DFT results

TiPd3Al2 (P4/mmm) by r2SCAN (remark: metallic, and in good metals electrons carry most of the heat) => B/G 3.04, longitudinal sound velocity 5.49 km s⁻¹, sound velocity vT (shear mode) 2.63 km s⁻¹, average sound speed v_avg 2.96 km s⁻¹, Debye temp. 359 K, κ_min 1.0 W/mK
Y6NiGa2 (P-62m) by r2SCAN (remark: metallic, and in good metals electrons carry most of the heat) => B/G 2.03, longitudinal sound velocity 4.30 km s⁻¹, sound velocity vT (shear mode) 2.35 km s⁻¹, average sound speed v_avg 2.62 km s⁻¹, Debye temp. 263 K, κ_min 0.57 W/mK